DFT results

r2SCAN+U gives trigonal AgNiGaF6 (No. 163) a conduction-band effective mass parallel to the ab plane of 0.52 m0 and a c-axis electron effective mass of 0.53 m0.

r2SCAN+rVV10 gives AgBSe2 (P21) an electron effective mass along a direction 14° from [101] of 0.41 m0, an electron effective mass me* along the b direction of 0.69 m0 and an electron effective mass me* at 20° from a of 6.6 m0.

r2SCAN+rVV10 gives orthorhombic Ra2MgP2 (No. 36) a c-axis electron effective mass of 0.19 m0, an electron effective mass me* along the b direction of 0.23 m0 and an electron effective mass along a of 0.29 m0.

r2SCAN+rVV10 predicts that orthorhombic Cs2AuCl (No. 63) has a c-axis electron effective mass of 0.41 m0, an electron effective mass along a of 0.61 m0 and an electron effective mass me* along the b direction of 35 m0.

DFT (r2SCAN) gives monoclinic Ba2ErBiO6 (No. 12) an electron effective mass me* along the b direction of 0.44 m0, an effective electron mass at 3° to the c direction of 0.46 m0 and an effective mass of conduction electrons along a direction inclined 3° to the reciprocal lattice vector a* of 0.49 m0.

DFT (r2SCAN) predicts that hexagonal RaCa2Y6O12 (No. 174) has a conduction-band effective mass parallel to the ab plane of 2.4 m0 and a c-axis electron effective mass of 0.23 m0.

r2SCAN+rVV10 gives triclinic C15H9F5N2O (No. 2) an electron effective mass along a direction 16° from [101] of 1.5 m0, an electron effective mass along a direction 13° from [11−1] of 10 m0 and an electron effective mass along a direction 16° from [1−1−1] of 36 m0.

r2SCAN+rVV10 gives triclinic orthoboric acid (No. 2) an effective mass of conduction electrons along a direction inclined 4° to the reciprocal lattice vector a* of 0.54 m0, an effective electron mass at 18° to the c direction of 0.59 m0 and an electron effective mass along a direction 13° from [011] of 0.60 m0.

r2SCAN+rVV10 predicts that C6H16Cl2N12O (Cmc21) has an electron effective mass me* along the b direction of 2.6 m0, a c-axis electron effective mass of 2.7 m0 and an electron effective mass along a of 3.9 m0.

DFT (r2SCAN) predicts that monoclinic SrGa2Si2O8 (No. 14) has an electron effective mass along a direction 18° from [101] of 0.48 m0 and a conduction-band effective mass normal to that direction of 0.46 m0.

r2SCAN+rVV10 gives monoclinic TlCu2IBr2 (No. 11) an electron effective mass along a direction 4° from [10−1] of 0.34 m0, an electron effective mass me* along the b direction of 0.51 m0 and an electron effective mass along a direction 8° from [101] of 0.76 m0.

DFT (r2SCAN) gives trigonal K2ZrV2O8 (No. 147) a conduction-band effective mass parallel to the ab plane of 1.7 m0 and a c-axis electron effective mass of 22 m0.

DFT (r2SCAN) gives tetragonal zinc germanium phosphide (ZnGeP2) (No. 115) a conduction-band effective mass parallel to the ab plane of 0.17 m0 and a c-axis electron effective mass of 0.22 m0.

r2SCAN+rVV10 gives rhombohedral Tl3Np3GeS8 (No. 166) a conduction-band effective mass parallel to the ab plane of 2.9 m0 and a c-axis electron effective mass of 27 m0.

DFT (r2SCAN) predicts that K2Zn3SiAs4 (C222) has an electron effective mass along a of 0.18 m0, a c-axis electron effective mass of 0.18 m0 and an electron effective mass me* along the b direction of 2.5 m0.

r2SCAN+rVV10 predicts that triclinic C28H16N4O2S2 (No. 2) has an electron effective mass along a direction 6° from [110] of 0.63 m0 and an electron effective mass along a direction 4° from [1−10] of 1.4 m0.

r2SCAN+U predicts that monoclinic TlCoScF6 (No. 12) has a c-axis electron effective mass of 0.68 m0, an electron effective mass me* along the b direction of 3.2 m0 and a conduction-band effective mass along the bc-plane normal of 11 m0.

r2SCAN+rVV10 gives MgIn6Cl8 (R-3) a conduction-band effective mass parallel to the ab plane of 2.1 m0 and a c-axis electron effective mass of 0.96 m0.

r2SCAN+rVV10 gives monoclinic Ca4BiAsI2 (No. 10) an electron effective mass along a direction 10° from [10−1] of 0.43 m0, an electron effective mass me* along the b direction of 0.49 m0 and an electron effective mass along a direction 10° from [101] of 0.52 m0.

r2SCAN+rVV10 predicts that triclinic C19H18ClNO (No. 2) has an electron effective mass me* at 6° from a of 6.7 m0 and a me* at 12° from the (010) plane normal of 27 m0.

r2SCAN+rVV10 predicts that K2Se (Pnma) has a c-axis electron effective mass of 0.30 m0, an electron effective mass along a of 0.30 m0 and an electron effective mass me* along the b direction of 0.31 m0.

DFT (r2SCAN) gives tetragonal NaCu2AsS4 (No. 121) a conduction-band effective mass parallel to the ab plane of 0.67 m0 and a c-axis electron effective mass of 0.52 m0.

DFT (r2SCAN) gives orthorhombic La2PtO4 (No. 64) an electron effective mass me* along the b direction of 1.4 m0 and a c-axis electron effective mass of 1.4 m0.

DFT (r2SCAN) predicts that CsLi2(SH)3 (P21/m) has a me* (⊥ ab) of 0.71 m0, an electron effective mass along a of 0.78 m0 and an electron effective mass me* along the b direction of 0.97 m0.